1. CaLa2ZrO6 in R3: derived from the RPA on formation and cohesion (on PBEsol's orbitals) formation energy per O atom by the RPA -5.88 eV
2. La2AlO3N in Cmcm: DFT (r2SCAN) energy of formation -3.04 eV per atom
3. MgAl2Se4 in R-3m: hybrid DFT (HSE06) theoretical least direct gap 2.03 eV
4. CsZnFeF6 in Imma: r2SCAN+U largest atomic moment 4.07 μB, magnetisation 0.00 T, lead of parallel spins over the best other order -35.2 meV per magnetic atom
5. FeOsO4 in P2/c, transition: Curie: r2SCAN linear response mean-field Curie temperature by linear response 1142 K, Curie-Weiss temperature by linear response 1142 K, magnon bandwidth by linear response 200 meV, spin-wave stiffness by linear response 1139 meV Å²
6. TiFeCo2P2 in I-42d: DFT (r2SCAN) energy of formation -0.60 eV per atom
7. UMn4P2 in P4_2/mnm: DFT (PBE) energy of formation -0.59 eV per atom
8. SmFeN2 in P4/mmm: DFT (r2SCAN) volume 12.3 Å³ per atom
9. Pt2IrSi in C2/m, NM calculation: DFT (r2SCAN) bulk modulus 252 GPa
10. La3Y4Pd3 in P6_3mc: DFT (PBE) density 6.27 g/cm³, energy above competing phases 15 meV/atom, cohesive energy 4.60 eV/atom, states at Fermi level 1.69 per eV per atom
11. NaAlS2 in P4_12_12: DFT (r2SCAN) energy of formation -1.41 eV per atom
12. titanite-type CaAlTaO5: DFT (r2SCAN) energy of formation -3.33 eV per atom